r²SCAN+rVV10 gives a neutral S atom on Ge's site in Ge(001)-(2×1):Cl (in-plane supercell area 1.28 nm²) (remark: this method missed its lab check; includes a rearrangement of the surface) an E_seg(9→3), inter-row site, negative = favourable of -0.25 eV and an E_seg, 9th → 3rd layer, under a dimer row (negative if favorable) of -0.84 eV.
r²SCAN+rVV10 gives a neutral Te atom on Si's site in clean Si(001)-(2×1) under +1.5% biaxial strain (in-plane supercell area 2.44 nm²) (remark: this method missed its lab check; its electronic state is in doubt; may include the trapping of the dopant's carrier) an E_seg(9→3), inter-row site, negative = favourable of -0.79 eV, an E_seg, 9th → 3rd layer, under a dimer row (negative if favorable) of -0.74 eV and a segregation energy to the 4th atomic layer from the 9th, between the dimer rows (negative = energetically favored) of -0.71 eV.
rev-vdW-DF2//r²SCAN+rVV10 predicts that a neutral Bi atom on Si's site in clean Si(001)-2×1, with its top layer of Sb (2.36 nm² cell) (remark: r2SCAN+rVV10 missed its lab check) has an E_seg(9→3), inter-row site, negative = favourable of -0.21 eV, a segregation energy to the 4th atomic layer from the 9th, between the dimer rows (negative = energetically favored) of -0.15 eV and a sixth-layer segregation energy, referenced to the ninth layer, negative if favourable of -0.03 eV.